Task: estimate the GGA-PBEsol result for Cu_Ag in Mg4Pt2Ag in R-3m (1 out of 4).
Answer: mean density of states in a window of roughly ±0.4 eV centred on EF 0.341 states/eV per atom

Task: estimate the HISS result for CuZn2Al(100) in Pmmn (film 4.3 angstroms in thickness) (remark: doubtful).
Answer: work function φ 4.45 eV

Task: estimate the r²SCAN result for Sb_i× in CuPt-ordered In0.5Ga0.5Sb (supercell size: 28 atoms).
Answer: maximum displacement of a host atom from its unrelaxed position 1.518 Å

Q: What does GGA-PBEsol give for Na3LaCl6(11-20) in R-3 (film 10.5 angstroms in thickness)?
A: The surface formation energy is 0.28 J m⁻².